stishovite (SiO<sub>2</sub>), (100) surface plane, film thickness 6.3 Å | vdW-DF-cx (remark: doubtful: it includes the strain energy of another functional's geometry) | surface energy: 1.6 J m⁻²; vs expt.: SiO2 (phase not stated): mean surface energy 0.287 J/m² (surface free energy in vacuo)
Au in Fm-3m, (111) surface plane, film thickness 7.1 Å | PET-MAD-S 1.6 (machine-learned potential) | surface energy: 0.9 J m⁻²; vs expt.: Au (Fm-3m): mean surface energy 1.37 J/m² (in ultra high vacuum or helium)